Computed values

hybrid DFT (HSE06) gives cubic Rh2LiGe in Fm-3m (r2SCAN structure) a resistivity–mean free path product, constant-λ approximation of 11.0 ×10⁻¹⁶ Ω m².
r2SCAN+rVV10 predicts that RuO4 adsorbed on a full inhibitor layer of pyrrole (bound by pyrrole → C4H4N* + ½ H2; 4.0 per nm²) on bare Cu(111) (1.48 nm² cell) (remark: not checked against measurements) has a molecular E_ads, negative for exothermic adsorption of -3.30 eV.
HSE06 ΔSCF on r2SCAN+rVV10 geometries predicts that a Cl atom (bonded to Si of the surface) of reacted SiH2Cl2 (split into ClH2Si (on Si) and Cl (on Si)) on clean Si(100)-p(2×2) with buckled dimers (coverage 0.85 per nm²) (remark: not checked against measurements; other products may be lower) has a Cl 2p3/2 binding energy shift relative to Cl bonded to Si in gas-phase SiH2Cl2 of -2.43 eV.
hybrid DFT (HSE06) predicts that titanium-site gallium in rutile TiO2 (charge +1, spin 1, about Cs symmetry) has a total spin population on the Ga atoms of -0.01 electrons, a total spin population on the O atoms of 2.12 electrons and a total spin population on the Ti atoms of -0.10 electrons.